1. ordered GeTe0.5Se1.5 (Cmm2, #35): DFT-HSE06 theoretical minimum direct energy gap 0.13 eV, theoretical band gap in the presence of spin-orbit coupling 0.24 eV
2. CaNaSbO4 (P4_122, #91): DFT-r2SCAN cell volume per atom 14.4 Å3/atom
3. TaTi2La2RbO10 (P2_1/c, #14): DFT-HSE06 theoretical minimum direct energy gap 4.08 eV
4. MgV2F12 (P21): r2SCAN+U+rVV10 crystallographic density D_x 3.26 g/cm^3, energy above the lowest-energy combination of other phases -23 meV/atom
5. SrCuGe (P63/mmc): DFT-r2SCAN theoretical bandgap 0.00 eV
6. RbKAgSeCl (Cmc21): r2SCAN+rVV10 E_f -1.35 eV/atom
7. AlPd2Sc(114) (I4/mmm, #139), slab: large: the study of adsorption in BEEF-vdW (on RPBE's structures) Bayesian error estimate σ for the adsorption energy of hydrogen (BEEF-vdW) 0.08 eV, BEEF-vdW uncertainty in the adsorption energy of CO 0.20 eV, BEEF-vdW error estimate for the adsorption energy of H relative to that of CO 0.19 eV
8. NaMoAs (P63/m): r2SCAN+rVV10 cell volume per atom 23.2 Å3/atom
9. AlZn3MgAsS4 (P1, #1): DFT-r2SCAN bulk modulus B 71 GPa
10. Sb2Po3 (C2/m, #12): r2SCAN+D4 magnetic moment 0.00 Bohr magnetons per atom
11. bismuth sulphate (C2/c, #15): derived from HSE06, and from the study of self-trapping (r2SCAN, with the carrier's self-interaction removed), with any spin-orbit correction theoretical E_g (incl. any SOC shift) − STH level depth 1.62 eV
12. Sr3GeI2 (C2/m, #12): r2SCAN+rVV10 crystallographic density D_x 4.31 g/cm^3, energy above the lowest-energy combination of other phases -11 meV/atom, cohesive energy per atom 3.49 eV/atom
13. MoBi2O6 (Aea2, #41): DFT-HSE06 E_f -1.54 eV/atom
14. ScLuC (F-43m, #216): DFT-r2SCAN rigidity modulus 52 GPa, tensile modulus 129 GPa
15. RhFe2BO6 (P2_12_12_1, #19): r2SCAN+U magnetic moment 0.00 Bohr magnetons per atom
16. Hf2CuCS2(0001) (P3m1, #156), slab: large: DFT-r2SCAN r²SCAN adsorption energy of F -1.79 eV